Simulation summary

In2AlN2Sb [P3m1] by MACE-MPA-0 (machine-learned potential) → formation energy -0.17 eV/atom
Ag2GaLaPt [I4mm, #107] by HSE06 (remark: doubtful: it includes the strain energy of another functional's geometry) → formation energy -0.59 eV/atom
chalcopyrite CuInSe2 [I-42d] by HSE06 (remark: doubtful: it includes the strain energy of another functional's geometry) → formation energy -0.59 eV/atom; vs measured: formation enthalpy = -200 kJ/mol
F3NSr3 [P21/m, #11] by GGA-PBEsol → formation energy -2.76 eV/atom
Lu2Si2O7 [Fd-3m] by r²SCAN → formation energy -3.37 eV/atom
Al5As2P2Sb [R3m, #160] by PET-OMat-S (machine-learned potential) → formation energy -0.43 eV/atom
Al4CuPtRu2 [C222, #21] by GGA-PBEsol → formation energy -0.59 eV/atom
Hf3Te [Pm-3m, #221] by MACE-MPA-0 (machine-learned potential) → formation energy -0.14 eV/atom
Ga6As5Sb [P3m1] by PET-MAD-S 1.6 (machine-learned potential) → formation energy -0.38 eV/atom
LiHf4InC2 [P-6m2] by r2SCAN+D3(BJ)-ATM → formation energy -0.63 eV/atom
LaSe3Y [Pnma, #62] by PET-OMat-S+D3(BJ) (machine-learned potential) → formation energy -1.99 eV/atom
Al7Lu2Mg [P-4m2, #115] by WC (remark: doubtful: it includes the strain energy of another functional's geometry) → formation energy -0.14 eV/atom